Al$_2$Ga$_2$SbAs$_3$ [Cmm2]
functional: GFN1-xTB (tight binding)
bulk modulus K: 60 GPa